{"compound": "tetragonal AlAg₅", "space_group": "P4/mmm", "system": "at p = 3 GPa", "method": "r²SCAN", "length of lattice vector a [Å]": 2.889, "c [Å]": 11.84, "D_calc [g/cc]": 9.517, "average nearest-neighbor distance ⟨dNN⟩ [Å]": 2.809, "minimum first-shell coordination distance d_min of Ag [Å]": 2.747, "d_max from Ag to its first coordination shell [Å]": 2.906}